DFT results

compound, space group, case, functional, remark, result
O4Sc3, Pm-3m, -, "phonons alone in r²SCAN, at 300 K", -, "electron λ_mfp (300 K, r2SCAN) 10.4 nm"
GaPr8Y, P4/mmm, -, DFT (r2SCAN), -, formation enthalpy -0.12 eV atom⁻¹
GaMg3N3, P2/m, -, HSEsol, -, calculated VBM–CBM gap 2.78 eV
ScTc4Zr, P63mc, (11-20)-oriented surface, DFT (r2SCAN), -, surface formation energy 2.53 J m⁻²
CuPbS3Sc, Cmcm, "temperature: 900, bands: hse06, carriers: electrons, doping: 19", strained cells' stresses (r²SCAN), -, longitudinal elastic modulus (AMSET input) 97 GPa
cubic O3SrV, -, (100)-oriented surface, DFT (r2SCAN), -, surface formation energy 1.26 J m⁻²
Ge4Te3Se, R-3m, -, r²SCAN+rVV10, -, "lattice thermal conductivity κa at 300 K from r2SCAN BTE calculations 4.58 W/mK; BTE-calculated b-direction phonon thermal conductivity κph at 300 K in r2SCAN 4.58 W/mK; lattice thermal conductivity along the c axis at 300 K (BTE, r2SCAN) 0.67 W/mK; Λ50 at 300 K (phonon BTE, r2SCAN) 40.7 nm; κL (avg., isotopically pure, 300 K, r2SCAN-BTE) 3.32 W/mK; Γ_4ph/Γ_total of heat-carrying phonons at 300 K (r2SCAN, BTE) 7.0 %"
Cr2O8PbTl2, R-3m, -, r²SCAN+rVV10, -, D_calc 7.00 g/cm³; formation energy ΔEcp relative to the most competing phases -8 meV atom⁻¹; cohesive energy (E_coh) 4.59 eV atom⁻¹
GeMoSi, P4/nmm, "gap: HSE06, wavelength: 365, period: 100, width: 30, height: 150", an index that was given by hand, with an index that was given by hand, WGP ER (λ = 365 nm) 56.1 dB; WGP transmission T (λ = 365 nm) 59 %; thin-film refractive index (n) at λ = 365 nm 3.94; 365 nm k value of the film 2.35
F3NbO, P212121, -, DFT (r2SCAN), -, D_calc 4.14 g/cm³; formation energy ΔEcp relative to the most competing phases -16 meV atom⁻¹; cohesive energy (E_coh) 5.64 eV atom⁻¹
AsBO8Si2, P-4, -, DFT (r2SCAN), -, formation enthalpy -2.32 eV atom⁻¹
Mn4Co8Ga3Si, R-3m, -, DFT (r2SCAN), -, cell volume per atom 11.3 Å3/atom
BO3Sc, C2/c, -, DFT (r2SCAN), -, elastic shear modulus 111 GPa; Young's modulus 280 GPa
Ba2Nd7P6, C2/m, -, r²SCAN+rVV10, -, maximum zone-center phonon frequency without the nonanalytic correction 298 cm^-1; min. optical phonon freq. 10 cm^-1; frequency of Ba vibrating in phase with its periodic images 35 cm^-1
CuHgISe, Pmma, -, r²SCAN with independent particles and HSE06's gap, -, polarization anisotropy of the absorption onset 0.32 eV; independent-particle electronic dielectric constant 7.16; theoretical maximum solar cell efficiency for a film 30 nm thick 7.8 %; absorption coefficient at 589 nm 2.23 per μm
O4TaV, I41md, -, "r²SCAN+U, with HSE06's ε∞", -, maximum phonon frequency ω_max at Γ (with NAC) 853 cm^-1; highest principal index of refraction 2.28
Co2Fe5Ni, P4/mmm, -, DFT (r2SCAN), -, max. atomic moment 3.04 Bohr magnetons; volume magnetization μ0M 2.39 T; spin polarization ratio at the Fermi energy (absolute value) 52 %; energy by which FM order is favored over the best competing order 198 meV per magnetic atom
O7Ta2Zr, C2, -, hybrid DFT (HSE06), -, calculated minimum direct band gap 4.80 eV
Be4C3Mo, P63/mmc, temperature: 300, DFT (r2SCAN), -, "LTC in the direction of easiest heat flow at 300 K from the phonon Boltzmann equation at the r2SCAN level 62.64 W/mK; κL (avg., isotopically pure, 300 K, r2SCAN-BTE) 55.12 W/mK; Γ_4ph/Γ_total of heat-carrying phonons at 300 K (r2SCAN, BTE) 2.0 %; Λ50 at 300 K (phonon BTE, r2SCAN) 102.6 nm; lattice thermal conductivity κa at 300 K from r2SCAN BTE calculations 62.64 W/mK; BTE-calculated b-direction phonon thermal conductivity κph at 300 K in r2SCAN 62.64 W/mK"
B8Mg3Sc, Fmmm, -, DFT (r2SCAN), -, intrinsic resistivity at 300 K 23.6 uOhm cm
Pb2PoTe, R-3m, "temperature: 300, bands: hse06, carriers: holes, doping: 19", r²SCAN's bands fitted to HSE06's (with spin-orbit coupling), -, "energy gap Eg of the band structure used, at the HSE06+SOC level 0.08 eV"
Cs3O4P, Pnma, -, DD-r²SCANH with spin-orbit coupling, -, calculated VBM–CBM gap 7.34 eV
O7P2V2, C2/c, element: V, "harmonic phonons in HSE06 (as a correction to r²SCAN's, with PBEsol+U's Born charges)", -, HSE06 rms displacement of V along one axis at 0 K 0.0412 Å; HSE06 rms displacement of V along one axis at 298 K 0.07 Å
Al6Cu2Ni, I4/mmm, "(105)-oriented surface, no spin", DFT (r2SCAN), -, surface formation energy 1.49 J m⁻²